crystal, space group, functional, result
C8H8F6N2O4S2, Cc, HSE06, computed band gap 5.8 eV
CaCu2Zn, P63/mmc, r2SCAN, field gradient Vzz (Ca) -2.89 ×10²¹ V/m²; field gradient's asymmetry (Ca) 0.00; quadrupole coupling size (Ca) 2.85 MHz; highest NQR line (Ca) 0.611 MHz; field gradient Vzz (Cu) 5.56 ×10²¹ V/m²; field gradient's asymmetry (Cu) 0.00
trigonal Ba-Pt compound Ba2Pt, P-3m1, r²SCAN+rVV10, "electrons per atom (filled shells, Ba 5p) 6.0; band centre from the Fermi level (filled shells, Ba 5p) -14.12 eV; electrons per atom (filled shells, Pt 5d) 9.5; band centre from the Fermi level (filled shells, Pt 5d) -2.96 eV"
triclinic rubidium cobalt iron fluoride RbCoFeF6, P-1, r²SCAN+U, formation energy -2.7 eV per atom
Ca2Rh5AlSi2, P4/mbm, r2SCAN, colour CIELAB (L*) 77; colour CIELAB (a*) 1; colour CIELAB (b*) 9; colour CIELAB (C*) 9
rhombohedral sodium lead vanadium oxide Na2PbV2O7, R32, r2SCAN, electron mass (in the ab plane) 6.7 m_e; electron mass (along c) 4.2 m_e
Ti12NiAl3, P4/mmm, r2SCAN, states at the Fermi level per eV per atom of its element (Ti 3d) 1.13; states at the Fermi level per eV per atom of its element (Ni 3d) 0.60; states at the Fermi level per eV per atom of its element (Al 3p) 0.14
hexagonal carbon (C), P6/mmm, r²SCAN+rVV10, mean Bader basin volume (C) 9.3 Å³
monoclinic CaCuO5Te, C2/c, r2SCAN, electron density of states mass 7.5 m_e; effective density of conduction states at 300 K 5.2e+20 per cm³; distance to the next conduction band of its spin 0.00 eV; hole mass 11 m_e; hole density of states mass 14 m_e; effective density of valence states at 300 K 1.3e+21 per cm³
CrTiN, P4/nmm, r2SCAN, largest spin moment within a sphere 1.82 μB
tetragonal Sr-Pd-Ag-Al compound Sr2Pd3AgAl4, P-4m2, r2SCAN, colour CIELAB (L*) 88; colour CIELAB (a*) -2; colour CIELAB (b*) 7; colour CIELAB (C*) 7
CsAgAc2F8, P2/m, r2SCAN, hole mass (along b) 12 m_e; hole mass (along a) 32 m_e
cubic Mn-Fe-Ir-Al compound MnFeIrAl, F-43m, r2SCAN, mean Bader charge (Mn) 0.71 e; mean Bader charge (Fe) -0.20 e; mean Bader charge (Ir) -2.50 e; mean Bader charge (Al) 1.99 e
tetragonal La-Rh-Ga-Sn compound La2RhGa4Sn2, I4/mmm, r2SCAN, states at the Fermi level per eV per atom of its element (Sn 5p) 0.23
Pd3Ga2S2, R-3m, r2SCAN, unscreened plasma energy of free electrons 3.17 eV; lowest plasmon 17.27 eV; plasmonic quality −ε1/ε2 at 633 nm 0.06; sunlight absorbed by an opaque piece 46 %; daylight through a 10 nm film 41 %; width of hyperbolic range 0.00 eV
monoclinic Ba-Zn-Ga compound BaZnGa, C2/m, r2SCAN, interband ε2 (3 eV) 13; interband ε2 (5 eV) 5.0